First-principles data

We ran r²SCAN on the (100) surface of orthorhombic zinc monoantimonide (top layer Sb, then Zn) and found that its perpendicular relaxation of the outermost antimony atoms away from the slab's central plane is 0.33 Å.

When the (0001) surface of LiMg₄Ru₂H₁₃ (P6₃/mmc) (top layer MgH₃, then Ru) is calculated with r²SCAN, the perpendicular relaxation of the outermost magnesium atoms away from the slab's central plane is -0.34 Å and the perpendicular relaxation of the outermost hydrogen atoms away from the slab's central plane is 0.08 Å.

When the (001) surface of Pd₉Te₄ (P2₁/c) (top layer Te, then Pd₄Te) is calculated with r²SCAN, the perpendicular relaxation of the outermost tellurium atoms away from the slab's central plane is -0.07 Å.

We ran r²SCAN on the (0001) surface of Ag₃F₄ (P6₃/m) (top layer Ag₃F₄, then Ag₃F₄) and found that its perpendicular relaxation of the outermost silver atoms away from the slab's central plane is 0.03 Å.

When the (0001) surface of MoSn₂ (P6₂22) (top layer half a layer of Sn, then Sn) is calculated with r²SCAN, the perpendicular relaxation of the outermost tin atoms away from the slab's central plane is 0.00 Å.

When the (100) surface of AgBi₃O₆ (P2/m) (top layer half a layer of O, then Bi) is calculated with r²SCAN, the perpendicular relaxation of the outermost oxygen atoms away from the slab's central plane is -0.14 Å.

When the (20-1) surface of Y₂Ru₂Si₂C (C2/m) (top layer YSi, then Ru) is calculated with r²SCAN, the perpendicular relaxation of the outermost yttrium atoms away from the slab's central plane is -0.08 Å and the perpendicular relaxation of the outermost silicon atoms away from the slab's central plane is -0.01 Å.

We ran r²SCAN+rVV10 on the (001) surface of La₆SbP₂Te₃ (C2/m) (top layer half a layer of Sb, then La) and found that its perpendicular relaxation of the outermost antimony atoms away from the slab's central plane is 0.08 Å.

When the (010) surface of C₈H₂₄F₆N₇NiP (P-1) (top layer 2 H, then H and C₃H) is calculated with r²SCAN+rVV10, the perpendicular relaxation of the outermost hydrogen atoms away from the slab's central plane is 0.00 Å.

When the (110) surface of rock-salt RbF (Fm-3m) (ending in RbF over RbF) is calculated with r²SCAN, the perpendicular relaxation of the outermost rubidium atoms away from the slab's central plane is -0.06 Å and the perpendicular relaxation of the outermost fluorine atoms away from the slab's central plane is -0.15 Å.

We ran r²SCAN on the (100) surface of YPtZn (Pnma) (top layer Y, then Zn) and found that its perpendicular relaxation of the outermost yttrium atoms away from the slab's central plane is -0.20 Å.

When the (001) surface of CuGa₃As₂Se₂ (P-4m2) (top layer half a layer of Cu, then Se) is calculated with r²SCAN, the perpendicular relaxation of the outermost copper atoms away from the slab's central plane is -1.14 Å.